Simulation summary

crystal; space group; system; functional; remark; result
monoclinic ordered Ge0.5Si0.5O2; Cm; Cm ordering, 50% unlike pairs; AM05; doubtful: it includes the strain energy of another functional's geometry; energy of formation -2.19 eV per atom
rhombohedral CoFe3Si4; R3; ε_biax = +3.6% in the (0001) plane; GGA-PBEsol; -; net moment 0.35 μB per atom